Simulation summary

N-doped Pca2₁ Hf0.5Zr0.5O2 with N substituting on 3.12% of the anion sublattice and compensating O vacancies on 1.56% of O sites, 0% biaxially strained (111) film, disorder represented by a single Hf16Zr16O61N2 SQS, concerted polarization flip, polar and spacer layers exchanging roles by r2SCAN (remark: not checked against measurements) → switching barrier Eb 62.7 meV per formula unit, energy of the switched state referenced to the as-built state, dopants staying on the same sites 34.0 meV per formula unit, ferroelectric polarization Ps along c, half of the total reversal 2P_s 49.4 μC/cm2